Simulation summary

CaBi4Si3O13 (space group P63), at 300 K by DFT-r2SCAN -> lattice thermal conductivity (a) 1.0 W/(m K), lattice thermal conductivity (b) 1.0 W/(m K), lattice thermal conductivity (c) 0.98 W/(m K)
α-Sr3(PO4)2 (space group R-3m) by DFT-r2SCAN -> vibrational free energy (50 K) 79 meV/atom, vibrational free energy (100 K) 77 meV/atom, vibrational free energy (200 K) 67 meV/atom, vibrational free energy (298 K) 49 meV/atom, vibrational free energy (600 K) -39 meV/atom, vibrational free energy (1000 K) -208 meV/atom